First-principles data

With r2SCAN ΔSCF on r2SCAN+rVV10 geometries, we obtain for a surface Ge atom (bonded to 2 Ge, and to C of the adsorbate; 0.6 Å below the adsorbate-free surface's top heavy atom) beside reacted CH2 (inserted into a surface Ge-Ge bond) on pristine p(2×2)-reconstructed Ge(100) with buckled dimers (adsorption density 0.78 nm⁻²) (remark: a 3p hole stands in for the 3d one; other products may be lower) a Ge 3d5/2 XPS shift due to initial-state effects, measured from the substrate's own peak of 0.40 eV.